DFT results

Ni(PF3)2 on the Si-terminated (111) surface of NiSi2; rev-vdW-DF2; shortest bond from adsorbate Ni to surface Si 2.45 Å; shortest bond from adsorbate Ni to surface Ni 2.45 Å; longest Ni-P bond length within the adsorbate 2.09 Å; F-P bond length within the adsorbate 1.58 Å
NiCp adsorbed on Ni/Si-terminated NiSi(010) (axes b < a < c); rev-vdW-DF2; shortest bond from adsorbate Ni to surface Si 2.21 Å; shortest bond from adsorbate Ni to surface Ni 2.53 Å; shortest bond from adsorbate C to surface Ni 2.15 Å; shortest bond from adsorbate C to surface Si 1.95 Å; longest C-C bond length within the adsorbate 1.52 Å; longest Ni-C bond length within the adsorbate 2.19 Å